At the DFT-r2SCAN level, Li substituting for Ga neighboring P substituting for N in alpha-gallium nitride (charge -2, C3v symmetry, local vibrational mode: the highest of 7, mostly of atoms other than the defect's Li) (remark: may lie within the host's longitudinal optical band) shows a share of the mode's kinetic energy (on an N 1.99 Å from the defect's Li, the highest in share of 3 such) of 0.28, a share of the mode's kinetic energy (on an N 1.99 Å from the defect's Li, the 2nd highest in share of 3 such) of 0.27 and a share of the mode's kinetic energy (on an N 1.99 Å from the defect's Li, the 3rd highest in share of 3 such) of 0.20. At the DFT-r2SCAN level, C substituting for Al neighboring F substituting for O in alpha-alumina in R3̄c (charge +3, C1 symmetry, local vibrational mode: the highest of 3) shows a share of the mode's kinetic energy (on the defect's C) of 0.75, a share of the mode's kinetic energy (on an O 1.30 Å from the defect's C, the higher in share of 2 such) of 0.12, a share of the mode's kinetic energy (on an O 1.30 Å from the defect's C, the lower in share of 2 such) of 0.09 and an angle of the motion from the c axis (for the defect's C) of 90 degrees. At the DFT-r2SCAN level, Li substituting for Al neighboring Si substituting for Al in wurtzite aluminum nitride in P6₃mc (charge -1, C1 symmetry, local vibrational mode: the only one, mainly a stretch of N-Si) (remark: may lie within the host's longitudinal optical band) shows a share of the mode's kinetic energy (on an N 1.71 Å from the defect's Si) of 0.60 and a share of the mode's kinetic energy (on the defect's Si) of 0.20. According to DFT-r2SCAN, Si substituting for Ga neighboring Si substituting for Ga in zinc blende gallium phosphide (charge +1, C2v symmetry, local vibrational mode: the highest of 6, shared by the defect's Si and Si) has a share of the mode's kinetic energy (on the other of the defect's two Si) of 0.31, a share of the mode's kinetic energy (on one of the defect's two Si) of 0.21, a share of the mode's kinetic energy (on a P 2.28 Å from the defect's Si, the highest in share of 4 such) of 0.14, a share of the mode's kinetic energy (on a P 2.28 Å from the defect's Si, the 2nd highest in share of 4 such) of 0.12, a share of the mode's kinetic energy (on a P 2.28 Å from the defect's Si, the 3rd highest in share of 4 such) of 0.09 and a share of the mode's kinetic energy (on a P 2.28 Å from the defect's Si, the 4th highest in share of 4 such) of 0.09. According to DFT-r2SCAN, a vacant W site neighboring interstitial H in 2H-tungsten disulfide (2H polytype, at the measured lattice, charge 0, Cs symmetry, local vibrational mode: the 3rd highest of 3, a bend or wag of H across its bond to S) has a share of the mode's kinetic energy (on the defect's H) of 0.95, a share of the mode's kinetic energy (on an S 1.35 Å from the defect's H) of 0.05 and an angle of the motion from the c axis (for the defect's H) of 89 degrees. At the DFT-r2SCAN level, substitutional P neighboring substitutional P in diamond-cubic germanium in Fd3̄m (at the measured lattice, charge 0, D3d symmetry, local vibrational mode: the 2nd highest of 2, shared by the defect's P and P, 2-fold degenerate) (remark: the cell may be too small; may depend on the cell's size and k-points) shows a share of the mode's kinetic energy (on a Ge 2.35 Å from the defect's P, the 5th highest in share of 6 such) of 0.04 and a share of the mode's kinetic energy (on a Ge 2.35 Å from the defect's P, the 6th highest in share of 6 such) of 0.04. At the DFT-r2SCAN level, interstitial H neighboring interstitial H in cubic scandium oxide in Ia3̄ (charge 0, C1 symmetry, local vibrational mode: the highest of 4, mainly a stretch of H-H) (remark: the structure may be metastable in r2SCAN) shows a share of the mode's kinetic energy (on one of the defect's two H) of 0.52, a share of the mode's kinetic energy (on the other of the defect's two H) of 0.48 and an angle of the motion from a ⟨110⟩ direction (for one of the defect's two H) of 11 degrees. According to DFT-r2SCAN, a native C interstitial neighboring a native C interstitial in 4H-silicon carbide (4H polytype, charge +1, Cs symmetry, local vibrational mode: the 4th highest of 4, mostly of atoms other than the defect's C and C, in a phonon gap) has a share of the mode's kinetic energy (on a C 1.43 Å from the defect's C) of 0.40, a share of the mode's kinetic energy (on a Si 1.80 Å from the defect's C) of 0.09, a share of the mode's kinetic energy (on a C 1.39 Å from the defect's C) of 0.09, a share of the mode's kinetic energy (on a Si 1.76 Å from the defect's C) of 0.07, a share of the mode's kinetic energy (on one of the defect's two C) of 0.05 and a share of the mode's kinetic energy (on the other of the defect's two C) of 0.04. At the DFT-r2SCAN level, substitutional Sn neighboring a native C interstitial in diamond (carbon) (charge -2, Cs symmetry, local vibrational mode: the highest of 6 found about its light atoms, mainly a stretch of C-C) (remark: the defect has a further local mode, which wasn't calculated) shows a share of the mode's kinetic energy (on the defect's C) of 0.58, a share of the mode's kinetic energy (on a C 1.32 Å from the defect's C) of 0.35, a share of the mode's kinetic energy (on a C 1.37 Å from the defect's C) of 0.06 and an angle of the motion from a ⟨100⟩ direction (for the defect's C) of 25 degrees. According to DFT-r2SCAN, Si on Ga's site next to a vacancy of As in CuAu-I ordered InGaAs2 in P-4m2 (In and Ga in alternate (001) planes (the real alloy is mostly random), charge 0, Cs symmetry, local vibrational mode: the 3rd highest of 3) (remark: may lie within the host's longitudinal optical band) has a share of the mode's kinetic energy (on the defect's Si) of 0.60, a share of the mode's kinetic energy (on an As 2.45 Å from the defect's Si) of 0.10, a share of the mode's kinetic energy (on an As 2.48 Å from the defect's Si, the higher in share of 2 such) of 0.09, a share of the mode's kinetic energy (on an As 2.48 Å from the defect's Si, the lower in share of 2 such) of 0.09 and an angle of the motion from the c axis (for the defect's Si) of 49 degrees. At the DFT-r2SCAN level, F on Te's site in zinc-blende CdTe in F-43m (charge +1, C2v symmetry, local vibrational mode: the highest of 2, an asymmetric Cd-F-Cd stretch) shows a share of the mode's kinetic energy (on the defect's F) of 0.94, a share of the mode's kinetic energy (on a Cd 2.21 Å from the defect's F, the higher in share of 2 such) of 0.03, a share of the mode's kinetic energy (on a Cd 2.21 Å from the defect's F, the lower in share of 2 such) of 0.03 and an angle of the motion from a ⟨110⟩ direction (for the defect's F) of 0 degrees. At the DFT-r2SCAN level, C substituting for As neighboring a vacant B site in c-boron arsenide (charge -1, C3v symmetry, local vibrational mode: the 3rd highest of 5, mostly of atoms other than the defect's C, in a phonon gap) (remark: the ground state's spin is unsure; another spin is lower in r2SCAN) shows a share of the mode's kinetic energy (on a B 1.63 Å from the defect's C, the highest in share of 3 such) of 0.31, a share of the mode's kinetic energy (on a B 1.63 Å from the defect's C, the 2nd highest in share of 3 such) of 0.29 and a share of the mode's kinetic energy (on a B 1.63 Å from the defect's C, the 3rd highest in share of 3 such) of 0.28.